First-principles data

YAG (Y3Al5O12) (space group Ia-3d, #230), Sr_Al, substitutional site 16a, coordination number 6 with O ligands, mean bond length at the site 1.92 Å / r²SCAN / Bader charge of the Sr atom (defect charge +1): 1.56 e / Bader charge of the Sr atom (defect charge -1): 1.54 e